Computed values

Crystal  Space group  System  Theory  Remark  Result
Pb$_{4}$ZnSnHg$_{2}$Te$_{8}$  C2/m  -  PET-MAD-S 1.6 (machine-learned potential)  -  bulk modulus 43 GPa
Cs-Rb-Au-Bi compound Cs$_{3}$Rb$_{2}$AuBi$_{2}$  R-3m  -  PBEsol  -  elastic Debye temperature 98.84 K
HfZr$_{2}$S$_{3}$Se$_{3}$  R3  2D slab, layer count 3  r2SCAN+D3(BJ)  -  calculated band gap 1.0 eV
Ca-Cu-Sn compound CaCuSn  Pnma  -  HSE06  -  density of states within about 0.4 eV of the Fermi level 0.344 states/eV per atom
M'-YTaO$_{4}$  -  Ir$_{\mathrm{Ta}}$ defect, 1/4 substitution  LDA  -  net spin moment of the cell 2 μB; largest spin moment on one atom 1.019 μB
CoPt3Ni3  Imm2  (010) surface, 3.6 Å film  r²SCAN  -  work function 4.9 eV
La-Pd-Cu-Sn compound LaPdCuSn$_{2}$  P2$_{1}$/m  (010) facet, slab thickness = 6.7 Å  HSE06  -  work function 3.9 eV
tantalum tungsten nitride TaWN  P31m  -  PBEsol  -  elastic constant C33 455.4 GPa; elastic constant C44 181.9 GPa; Poisson's ratio (Hill average) 0.305; longitudinal speed of sound in a polycrystal 5.589 km/s; transverse speed of sound in a polycrystal 2.959 km/s; elastic Debye temperature 423.0 K
Ba-Au-Sn compound BaAu$_{2}$Sn$_{2}$  P4/nmm  (100) facet, slab thickness = 9.5 Å  vdW-DF3-opt2  -  work function 3.9 eV
Sc2BiSbO8  Cmmm  (100) surface, 10.0 Å film  PBEsol  -  calculated band gap 0.0 eV
rubidium vanadium selenide Rb$_{2}$VSe$_{5}$  C2  (001) facet, slab thickness = 14.8 Å  r²SCAN  not the ground state  largest spin moment on one atom 0.073 μB
Y$_{6}$As$_{5}$Bi (010) surface  C2/m  slab thickness = 6.2 Å  optB88-vdW  -  density of states within about 0.2 eV of the Fermi level 0.467 states/eV per atom